TbDy2Pd(031) slab (space group Pnma)
functional: DFT (r2SCAN)
work function φ: 3.33 eV

Ba2PdSn3 (space group Fmmm)
functional: DFT (r2SCAN)
modulus of rigidity: 23 GPa
Young's modulus (Y): 57 GPa

ordered Cd0.8Zn0.2Se (space group I-4), temperature: 300
functional: DFT (r2SCAN)
r2SCAN BTE lattice thermal conductivity along c at 300 K: 4.82 W/m·K

LaWBO6(101) slab (space group P2_1)
functional: DFT (r2SCAN)
surface energy per unit area: 0.83 J m⁻²

ZnInSbTe (space group R3m)
functional: AMSET without the carriers' screening of phonons (r2SCAN's bands fitted to HSE06's, with spin-orbit coupling)
relative contribution of polar optical phonons to hole scattering in the pure crystal at 600 K: 89 %
p-type power factor anisotropy at 600 K (AMSET, best-axis peak over worst-axis value at the same doping): 2.5
AMSET best-axis power factor S²σ at optimal hole doping at 600 K: 16.4 μW/(cm K²)
AMSET-predicted p-type electrical conductivity at a carrier density of 10¹⁹ cm⁻³ and T = 600 K: 140 S/cm
AMSET carrier mobility at a p-type doping level of 10¹⁹ cm⁻³ and T = 600 K: 88 cm² V⁻¹ s⁻¹

Hf3SiO8 (space group P-43m)
functional: the Bethe-Salpeter equation (on r2SCAN's bands)
BSE-calculated electron–hole binding energy of the lowest-lying spin-singlet exciton: 0.839 eV
singlet–triplet exchange splitting of the lowest exciton: 32.2 meV
first bright exciton's oscillator strength in its most strongly absorbed polarisation: 0.249 per nm³
total oscillator strength density of the lowest-lying bright exciton: 0.25 per nm³
energy spacing from the lowest singlet exciton (S_1) to the first nondark one: 28 meV
splitting between the lowest singlet and the lowest bright exciton: 28 meV

fcc copper(111) slab
functional: DFT (r2SCAN)
surface energy per unit area: 1.59 J m⁻²
experiment: Cu (Fm-3m): mean surface energy = 1.73 J/m² (at high temperature, in vacuum or inert gas, zero creep)

Tm5Co2Au (space group I4/mcm)
functional: DFT (r2SCAN)
bulk modulus: 72 GPa

iron tungstate (space group P-1)
functional: r2SCAN+U
net magnetic moment μ: 0.00 Bohr magnetons per atom

lanthanum sulfide iodide (space group Pbca)
functional: HSE06+D3
calculated bandgap: 3.01 eV

TiWRe(010) slab (space group Cmcm)
functional: DFT (r2SCAN)
surface energy per unit area: 3.16 J m⁻²

zircon-type scandium vanadate (space group I4_1/amd)
functional: r2SCAN+U
E_f: -3.07 eV atom⁻¹

Co3Al2Si3O12 (space group Ia-3d)
functional: r2SCAN+U
largest atom-resolved magnetic moment: 2.68 μ_B
μ_0M: 0.00 T
energy change from FM to the most stable non-FM ordering: -1 meV per magnetic atom

Th2AsTe (space group R-3m)
functional: r2SCAN with the coupling to phonons
Sommerfeld constant γ from r2SCAN: 10.87 mJ/(mol K²)

Gd3Al5O12 (space group Ia-3d)
functional: hybrid DFT (HSE06)
calculated direct gap E_g^dir: 5.99 eV
experiment: optical gap = 5.87 eV (garnet, UV/vis absorption)

La2Pt4Cu3 (space group Cmce)
functional: anisotropic Eliashberg theory in r2SCAN
superconducting transition temperature from anisotropic Eliashberg theory with the r2SCAN functional: 0.0 K